First-principles data

Task: estimate the r2SCAN+rVV10 result for Mo3Sb7 [Im-3m].
Answer: local spin moment on Mo 0.00 μ_B

Task: estimate the revPBE result for potassium red bronze (Mo3KO9).
Answer: local spin moment on Mo 0.00 μ_B

Task: estimate the AM05 result for monoclinic molybdenum dioxide.
Answer: local spin moment on Mo 0.00 μ_B